Computed values

## monoclinic HfO2 (P21/c, #14), Sc-Si pair (Sc_Hf–Si_Hf), charge 0, spin 1/2, about C1 symmetry, nucleus: Sc with 6 O at 2.05 to 2.27 Å, part of the defect, 3.04 Å from the atom with the most spin
DFT-HSE06 results
remark: not checked against measurements; a lower, rearranged state exists
⁴⁵Sc quadrupolar coupling constant C_Q: -34.0 MHz
quadrupolar asymmetry parameter η_Q: 0.43

## ordered Hf0.5Zr0.5O2 (Pc, #7), F-Sc pair (F_O–Sc_Hf), polar orthorhombic phase, Hf and Zr in alternate (001) planes, charge -1, spin 1/2, on the O site with 2 Hf and 1 Zr at a mean 2.11 Å, about C1 symmetry, nucleus: Sc with 6 O at 2.11 to 2.34 Å and 1 F at 2.13 Å, part of the defect, 3.97 Å from the atom with the most spin
PBEsol on HSE06 geometries results
remark: not checked against measurements
⁴⁵Sc quadrupolar coupling constant C_Q: 12.5 MHz

## cubic diamond (C), substitutional Sc atom, charge 0, spin 1/2, about Cs symmetry, nucleus: Sc with 12 C at 1.86 to 2.64 Å, part of the defect, 1.86 Å from the atom with the most spin
r²SCAN on HSE06 geometries results
remark: not checked against measurements
⁴⁵Sc quadrupolar coupling constant C_Q: 13.5 MHz

## m-ZrO2, Al-Sc pair (Al_Zr–Sc_Zr), charge -1, spin 1/2, about C1 symmetry, nucleus: Sc with 7 O at 2.06 to 2.37 Å, part of the defect, 2.37 Å from the atom with the most spin
DD-PBE0 on HSE06 geometries results
remark: not checked against measurements; this charge is never the stable one
⁴⁵Sc quadrupolar coupling constant C_Q: -17.9 MHz